DFT results

## rhombohedral Pt-Cu-Zn compound Pt₂CuZn (R-3m)
r²SCAN results
density of states within about 0.4 eV of the Fermi level: 0.451 states/eV per atom